DFT-r2SCAN gives Fe4 P12 Y1 (Im-3) an interband ε2 (3 eV) of 17 and an interband ε2 (5 eV) of 19.

DFT-r2SCAN gives Au2 Mg1 Sn1 Sr1 (I-4m2) an interband ε2 (3 eV) of 9.3 and an interband ε2 (5 eV) of 4.9.

DFT-r2SCAN predicts that Ni3 Sc2 Ti1 (Immm) has an interband ε2 (0.5 eV) of 52, an interband ε2 (0.75 eV) of 37, an interband ε2 (1 eV) of 34, an interband ε2 (1.25 eV) of 34, an interband ε2 (1.5 eV) of 26 and an interband ε2 (2 eV) of 18.

DFT-r2SCAN predicts that Si1 Ti2 (P6₃/mmc) has an interband ε2 (3 eV) of 14 and an interband ε2 (5 eV) of 12.

DFT-r2SCAN gives Ti3Rh4Au (P4/mmm) an interband ε2 (0.5 eV) of 39, an interband ε2 (0.75 eV) of 39, an interband ε2 (1 eV) of 38, an interband ε2 (1.25 eV) of 34, an interband ε2 (1.5 eV) of 34 and an interband ε2 (2 eV) of 33.

r²SCAN+rVV10 predicts that NiPtTe2 (P3m1) has an interband ε2 (3 eV) of 9.1 and an interband ε2 (5 eV) of 5.9.

DFT-r2SCAN gives Mg2Pd5Ag (I4/mmm) an interband ε2 (3 eV) of 9.8 and an interband ε2 (5 eV) of 4.3.

DFT-r2SCAN predicts that Al1 Co1 V6 (Pm-3) has an interband ε2 (0.5 eV) of 103, an interband ε2 (0.75 eV) of 57, an interband ε2 (1 eV) of 76, an interband ε2 (1.25 eV) of 67, an interband ε2 (1.5 eV) of 46 and an interband ε2 (2 eV) of 33.

DFT-r2SCAN gives Al1 Au1 Y2 (P4/mmm) an interband ε2 (0.5 eV) of 26, an interband ε2 (0.75 eV) of 25, an interband ε2 (1 eV) of 21, an interband ε2 (1.25 eV) of 27, an interband ε2 (1.5 eV) of 24 and an interband ε2 (2 eV) of 21.

r²SCAN+rVV10 gives As1 P3 Te4 Y8 (R-3m) an interband ε2 (0.5 eV) of 8.9, an interband ε2 (0.75 eV) of 4.6, an interband ε2 (1 eV) of 2.4, an interband ε2 (1.25 eV) of 1.5, an interband ε2 (1.5 eV) of 3.0 and an interband ε2 (2 eV) of 5.2.

DFT-r2SCAN gives Al2 Au4 Sr3 Zn2 (P-3m1) an interband ε2 (3 eV) of 8.3 and an interband ε2 (5 eV) of 4.2.

DFT-r2SCAN gives CoNiP6 (C2/m) an interband ε2 (3 eV) of 21 and an interband ε2 (5 eV) of 14.

DFT-r2SCAN predicts that Au1 Ni1 Zr1 (I4mm) has an interband ε2 (3 eV) of 24 and an interband ε2 (5 eV) of 8.7.

DFT-r2SCAN gives Co1 Cu1 Zr2 (P4/mmm) an interband ε2 (0.5 eV) of 45, an interband ε2 (0.75 eV) of 41, an interband ε2 (1 eV) of 30, an interband ε2 (1.25 eV) of 22, an interband ε2 (1.5 eV) of 16 and an interband ε2 (2 eV) of 13.

DFT-r2SCAN predicts that YCo2Al5 (Immm) has an interband ε2 (3 eV) of 16 and an interband ε2 (5 eV) of 9.7.

DFT-r2SCAN gives Pd8AuAl2 (C2/m) an interband ε2 (3 eV) of 10 and an interband ε2 (5 eV) of 5.0.

DFT-r2SCAN predicts that ZrNbNiSi2 (C2/m) has an interband ε2 (3 eV) of 16 and an interband ε2 (5 eV) of 11.

DFT-r2SCAN predicts that Ge3 Ru1 Sc3 (C2/m) has an interband ε2 (3 eV) of 15 and an interband ε2 (5 eV) of 10.

DFT-r2SCAN gives C1 Ta2 (Pnma) an interband ε2 (0.5 eV) of 44, an interband ε2 (0.75 eV) of 38, an interband ε2 (1 eV) of 33, an interband ε2 (1.25 eV) of 31, an interband ε2 (1.5 eV) of 27 and an interband ε2 (2 eV) of 23.

DFT-r2SCAN gives Ag1 Pd2 Pt1 Sc4 (R-3m) an interband ε2 (0.5 eV) of 77, an interband ε2 (0.75 eV) of 24, an interband ε2 (1 eV) of 15, an interband ε2 (1.25 eV) of 13, an interband ε2 (1.5 eV) of 8.3 and an interband ε2 (2 eV) of 5.6.

DFT-r2SCAN predicts that Mo1 Ta7 (Cmmm) has an interband ε2 (3 eV) of 17 and an interband ε2 (5 eV) of 15.

DFT-r2SCAN gives Mg8InGa2 (C2/m) an interband ε2 (3 eV) of 8.9 and an interband ε2 (5 eV) of 1.4.

DFT-r2SCAN gives PtGaSi (P4/nmm) an interband ε2 (0.5 eV) of 52, an interband ε2 (0.75 eV) of 29, an interband ε2 (1 eV) of 22, an interband ε2 (1.25 eV) of 17, an interband ε2 (1.5 eV) of 11 and an interband ε2 (2 eV) of 8.1.

DFT-r2SCAN gives ErRhGe (Pnma) an interband ε2 (0.5 eV) of 38, an interband ε2 (0.75 eV) of 34, an interband ε2 (1 eV) of 29, an interband ε2 (1.25 eV) of 24, an interband ε2 (1.5 eV) of 19 and an interband ε2 (2 eV) of 13.